Simulation summary

Calculations on Fe2Pd4Au3 in C2/m with r²SCAN yield a per-atom electron population of the occupied Fe(3d) states of 6.4, a normalized first moment of the occupied Fe 3d projected density of states about E_F of -3.62 eV, a per-atom electron population of the occupied Pd(4d) states of 9.4, a normalized first moment of the occupied Pd 4d projected density of states about E_F of -2.75 eV, a per-atom electron population of the occupied Au(5d) states of 9.7 and a normalized first moment of the occupied Au 5d projected density of states about E_F of -4.61 eV.